DFT results

Within HSE06, the Si_{Hf}-V_{O} complex in monoclinic hafnium oxide in P2₁/c (charge -1, spin 1/2, on the O site with 3 Hf at a mean 2.08 Å, about C1 symmetry, nucleus: Hf with 6 O at 2.02 to 2.27 Å and 1 Si at 2.75 Å, 2.75 Å from the atom with the most spin) (remark: the isotropic part lacks core polarization) is found to have a principal ¹⁷⁷Hf hyperfine value (smallest in size) of 32.0 MHz, a principal ¹⁷⁷Hf hyperfine value (middle in size) of 37.9 MHz and a principal ¹⁷⁷Hf hyperfine value (largest in size) of 59.5 MHz.